{"formula": "Ru4CrV3", "sg": "Im-3m", "xc": "PET-OMat-S (machine-learned potential)", "remark": "doubtful: the cell and its end members may not have kept one structure", "mixing energy relative to VRu and CrRu in the Pm-3m structure [meV per atom]": -18.44}